First-principles data

When a Rh(Hf) center in ZrHfO4 (Pc) (polar orthorhombic phase, Hf and Zr in alternate (001) planes, charge +1, spin 1, about C1 symmetry, nucleus: Zr with 7 O at 2.06 to 2.28 Å, 3.64 Å from the atom with the most spin) is calculated with PBEsol on HSE06 geometries (remark: hardly checked against measurements for such a metal; the isotropic part lacks core polarization), the anisotropic component (A∥ − A_iso)/2 of the ⁹¹Zr hyperfine tensor is -1.20 MHz.

When La on Zr's site next to Sc on Zr's site in monoclinic ZrO2 (P21/c) (charge -1, spin 1/2, about C1 symmetry, nucleus: Zr with 7 O at 2.06 to 2.23 Å, 3.11 Å from the atom with the most spin) is calculated with HSE06 (remark: this charge is never the stable one; the isotropic part lacks core polarization), the anisotropic component (A∥ − A_iso)/2 of the ⁹¹Zr hyperfine tensor is 0.24 MHz.